First-principles data

Formula, Space group, Case, Theory, Remark, Result
trigonal In2Te3, #164, -, r2SCAN+rVV10, -, average DOS within approximately ±0.4 eV of the Fermi level 0.421 states/eV per atom
tetragonal LaRuCoB2, #119, -, v2-sregTM, -, average DOS within approximately ±0.4 eV of the Fermi level 0.458 states/eV per atom
Zr6Fe3Al8Ni, P-1, far pair, GGA-PBEsol, not the ground state, average DOS within approximately ±0.4 eV of the Fermi level 0.874 states/eV per atom
monoclinic HfNi6Ga6, #12, "Zn-for-Ga substitution (site 3 of 3), 1/12 substitution", r2SCAN+SOC, -, average DOS within approximately ±0.4 eV of the Fermi level 0.552 states/eV per atom
Ca2Pt4GaSi3, P-4m2, -, HSE, -, average DOS within approximately ±0.4 eV of the Fermi level 0.407 states/eV per atom
trigonal Zr6AuSn2, #157, "neutral Sn self-interstitial, 27 atoms/cell", GGA-PBEsol, -, average DOS within approximately ±0.4 eV of the Fermi level 0.793 states/eV per atom
orthorhombic CoNi2Cu3Al6, #65, "neutral antisite Al on the Cu sublattice (next to 8 Al, 3 Cu and 3 Ni), 24 atoms/cell", DFT-LDA, -, average DOS within approximately ±0.4 eV of the Fermi level 0.287 states/eV per atom; cell spin magnetic moment 0.000 μ_B; highest spin moment of any atom 0.001 μ_B
ScPd6Sn2, P-62m, -, HISS, -, average DOS within approximately ±0.4 eV of the Fermi level 0.217 states/eV per atom
1T-HfTe2, #164, "W-for-Hf substitution, 1/9 substitution", r2SCAN+rVV10, -, average DOS within approximately ±0.4 eV of the Fermi level 0.349 states/eV per atom
hexagonal TaIrAl, #189, "neutral antisite Ta on the Al sublattice, 27 atoms/cell", rMGGAC, -, average DOS within approximately ±0.4 eV of the Fermi level 0.452 states/eV per atom
V5B6, Cmmm, -, r²SCAN, -, average DOS within approximately ±0.4 eV of the Fermi level 0.354 states/eV per atom
rhombohedral SrPdZnGa, #160, "Hf-for-Sr substitution, 1/8 substitution", r2SCAN+rVV10, -, average DOS within approximately ±0.4 eV of the Fermi level 0.424 states/eV per atom
orthorhombic Ti2NbSi6, #21, -, HSE, -, average DOS within approximately ±0.4 eV of the Fermi level 0.249 states/eV per atom
monoclinic NbWMo2C2, #4, "neutral vacant Mo site (site 1 of 2), 24 atoms/cell", r2SCAN+rVV10, -, average DOS within approximately ±0.4 eV of the Fermi level 0.458 states/eV per atom
cubic MgRh2, #227, "Pb-for-Mg substitution, with 12.5% lead", r²SCAN, -, average DOS within approximately ±0.4 eV of the Fermi level 0.970 states/eV per atom
monoclinic Ta3W3Mo, #8, "Re-for-W substitution (site 1 of 3), 1/12 substitution", r²SCAN, -, average DOS within approximately ±0.4 eV of the Fermi level 0.579 states/eV per atom
SrNbIr2Al, I-4m2, "neutral Nb interstitial, 25-atom cell", r²SCAN, -, average DOS within approximately ±0.4 eV of the Fermi level 0.655 states/eV per atom
cubic TiPtCuAl, #216, "neutral antisite Al on the Pt sublattice, 32 atoms/cell", r²SCAN, -, average DOS within approximately ±0.4 eV of the Fermi level 0.404 states/eV per atom
monoclinic SiC, #8, "P-for-Si substitution (site 7 of 7), with 14.3% phosphorus", r2SCAN+rVV10, -, average DOS within approximately ±0.4 eV of the Fermi level 0.075 states/eV per atom
trigonal HfSnSe2Te2, #156, -, vdW-DF3-opt2, -, average DOS within approximately ±0.4 eV of the Fermi level 0.249 states/eV per atom
tetragonal Cu3AsS4, #121, "Pt-for-As substitution, 1/4 substitution", HSE12, -, average DOS within approximately ±0.4 eV of the Fermi level 0.087 states/eV per atom
triclinic Y2Mg3Si2, #2, -, r2SCAN+D3(BJ)-ATM, -, average DOS within approximately ±0.4 eV of the Fermi level 0.447 states/eV per atom
tetragonal Ti2Ag, #139, "Cu-for-Ti substitution, 1/18 substitution", r2SCAN+rVV10, -, average DOS within approximately ±0.4 eV of the Fermi level 0.720 states/eV per atom
monoclinic Ta2NiSi2, #12, -, DFT-LDA, -, average DOS within approximately ±0.4 eV of the Fermi level 0.293 states/eV per atom